Compound & Symmetry & System & Theory & Result & lab value \\
\hline
Th3P4-type La$_3$Se$_4$ & - & - & DFT-r2SCAN & calculated energy gap 0.00 eV & band gap = 0 eV (Th3P4 type, a metal, no gap) \\
gallium tin tantalum oxide GaSn$_2$TaO$_6$ & R3 & - & DFT-r2SCAN & mean atomic volume 16.6 Å^3/atom & - \\
magnesium orthogermanate (Mg$_2$GeO$_4$) & P4$_1$22 & - & DFT-r2SCAN & density 4.27 g/cm³; cohesive energy 5.21 eV per atom & Mg2GeO4 (olivine, Pnma): density = 4.018 g/cm³ (298 K) \\
Ti$_7$Mo$_2$C$_6$Sb$_2$ & C2/m & He interstitial defect & DFT-r2SCAN & binding energy of an extra helium atom to the host lattice -1.42 eV; excess volume of the cell with one added He atom over the pristine cell 6.3 Å^3; change in total magnetic moment of the cell on adding one He atom 0.00 Bohr magnetons & - \\
tin niobium oxide Sn$_7$Nb$_{12}$O$_{44}$ & P$\bar{1}$ & - & PBE0 & mean atomic volume 12.2 Å^3/atom & - \\
platinum titanium oxide PtTiO$_4$ & Cmmm & - & DFT-r2SCAN & density 7.96 g/cm³; energy relative to competing phases 14 meV/atom; cohesive energy 5.58 eV per atom & - \\
La$_4$O$_5$Te & P$\bar{3}$m1 & - & the study of doping limits (r2SCAN, against HSE06's band edges) & p-type doping limit above the VBM -0.60 eV; depth of the n-type pinning level below the bottom of the conduction band -0.03 eV & - \\
RbTi5O8 & C2/m & - & DFT-r2SCAN & mean atomic volume 11.9 Å^3/atom & - \\
AgMgAlS3 & Cc & - & r2SCAN+rVV10 & net spin moment 0.00 Bohr magnetons per atom & - \\
chromium molybdenum oxide CrMoO$_3$ & R$\bar{3}$ & - & r2SCAN+U & net spin moment 0.00 Bohr magnetons per atom & - \\
titanium nitride Ti$_{29}$N$_{30}$ & P$\bar{1}$ & - & DFT-r2SCAN & particle elongation (Gibbs–Wulff construction) 1; Wulff shape flatness 1; fraction of the Wulff shape covered by the predominant {hkl} family 33 %; area-weighted mean surface energy from the Wulff construction 1.49 J/m²; formation energy ΔE$_f$ for a 5 nm crystallite -1.792 eV per atom; Wulff crystal sphericity 0.81 & - \\
Sr11YTi8O28 & Cm & - & r2SCAN+rVV10 & mean atomic volume 12.8 Å^3/atom & - \\
rhodium zinc tin germanide Rh$_4$Zn$_2$SnGe & P4/mmm & - & r2SCAN+rVV10 & net spin moment 0.00 Bohr magnetons per atom & - \\
K$_3$Sc$_3$Po$_2$Se$_4$ & C2/m & - & DFT-HSE06 & calculated energy gap 1.83 eV & - \\
Zn$_{12}$As$_7$Te$_2$ & C2/m & (110) surface plane & DFT-r2SCAN & WF 5.01 eV & - \\
Sb3AsTe2 & P-3m1 & - & r2SCAN+D4 & density 6.36 g/cm³; energy relative to competing phases 29 meV/atom; density of states at the Fermi energy 0.04 per eV per atom & - \\